According to HSE, a defect pair of a substitutional Ge impurity and a Cu interstitial defect in diamond cubic silicon (space group Fd-3m, no. 227) (net magnetization 0 μB (q = +1), 1 μB (q = 0)) (remark: depends on the cell's size) has a mass-weighted atomic displacement between the relaxed +1 and 0 charge states of 0.24 amu^½ Å and a maximum ionic displacement between the +1 and 0 charge states of 0.01 Å.
According to HISS, Mn on Ga's site next to interstitial H in wurtzite GaN (space group P63mc) (net spin 4 μB at charge +1 and 5 μB at charge 0) has a mass-weighted atomic displacement between the relaxed +1 and 0 charge states of 1.72 amu^½ Å and a maximum ionic displacement between the +1 and 0 charge states of 0.19 Å.
At the r²SCAN level, a substitutional Se impurity at the O site in cubic indium oxide (net magnetization 0 μB (q = +4), 1 μB (q = +3)) (remark: it has rearranged away from the named sites; one charge is never the lowest (negative U)) shows a mass-weighted atomic displacement between the relaxed +4 and +3 charge states of 4.94 amu^½ Å and a maximum ionic displacement between the +4 and +3 charge states of 0.38 Å.
At the HISS level, a substitutional Tc impurity at the Ti site in tetragonal strontium titanate (net magnetization 3 μB (q = 0), 2 μB (q = -1)) (remark: depends on the cell's size; may include a distortion of the host itself) shows a mass-weighted atomic displacement between the relaxed 0 and -1 charge states of 1.77 amu^½ Å and a maximum ionic displacement between the 0 and -1 charge states of 0.09 Å.
At the DD-r2SCAN level, a defect pair of a substitutional As impurity at the Si site and a substitutional Cl impurity at the C site in 4H-silicon carbide (hexagonal Si site plus cubic (k) C site, M(q = +3) = 1 μ_B, M(q = +2) = 0 μ_B) (remark: the pair isn't bound at some charges) shows a mass-weighted atomic displacement between the relaxed +3 and +2 charge states of 2.11 amu^½ Å and a maximum ionic displacement between the +3 and +2 charge states of 0.23 Å.
According to HSE, the Al vacancy in rhombohedral lanthanum aluminate (net magnetization 0 μB (q = -1), 1 μB (q = -2)) (remark: one charge is never the lowest (negative U)) has a mass-weighted atomic displacement between the relaxed -1 and -2 charge states of 6.98 amu^½ Å and a maximum ionic displacement between the -1 and -2 charge states of 1.01 Å.
According to HISS, Si on Hf's site next to Si on Hf's site in monoclinic HfO2 (space group P21/c) (net spin 1 μB at charge +1 and 0 μB at charge 0) has a mass-weighted atomic displacement between the relaxed +1 and 0 charge states of 3.77 amu^½ Å and a maximum ionic displacement between the +1 and 0 charge states of 0.27 Å.
According to HSE, near-interface O interstitial in Al2O3/Ge(001) (0.5 Å into the Ge from interface 2, the lower (001) face of Ge against Al2O3, bonded to 3 Ge at charge 0, bonded to 1 Al + 2 Ge at charge -2) (remark: one site in one model; one charge is only metastable; includes a wider rearrangement of the stack; the defect moves or rebonds away from this site; not converged with the cell's size; its depth differs with its charge; this method missed its lab check; includes rebonding) has a ΔQ between the relaxed geometries of charge states 0 and -2 of 29.1 amu^½ Å.
At the HSE level, Ga_i near the a-HfO2/a-In3GaZn2O8 interface (3.5 Å into the amorphous HfO2 from interface 1, bonded to 5 O at charge +3, bonded to 1 Hf + 3 O at charge +1) (remark: one site in one model; one charge is only metastable; not converged with the cell's size; this method missed its lab check; includes rebonding) shows a ΔQ between the relaxed geometries of charge states +3 and +1 of 14.0 amu^½ Å.
According to DD-r2SCAN, a defect pair of a substitutional Mg impurity at the Si site and the O vacancy in alpha-quartz silica (space group P3221, no. 154) (M_tot = 0 μ_B at q = 0, M_tot = 1 μ_B at q = -1, metastable state at q = 0) (remark: it has rearranged away from the named sites) has a mass-weighted atomic displacement between the relaxed 0 and -1 charge states of 5.77 amu^½ Å and a maximum ionic displacement between the 0 and -1 charge states of 0.81 Å.
According to HSE, a substitutional C impurity at the O site in rutile tin dioxide (M_tot = 1 μ_B at q = +5, M_tot = 0 μ_B at q = +4, metastable state at q = +5) (remark: it has rearranged away from the named sites; one charge is never the lowest (negative U); the same atoms are lower as another defect; an unsure charge correction) has a mass-weighted atomic displacement between the relaxed +5 and +4 charge states of 4.64 amu^½ Å and a maximum ionic displacement between the +5 and +4 charge states of 0.35 Å.
At the HSE level, an O vacancy near the interface of SiO2 on Ge(001) (0.7 Å into the amorphous SiO2 from interface 2, at a site bonded to 1 Ge + 1 Si) (remark: one site in one model; one charge is only metastable; this method missed its lab check; includes rebonding) shows a ΔQ between the relaxed geometries of charge states +2 and 0 of 12.4 amu^½ Å.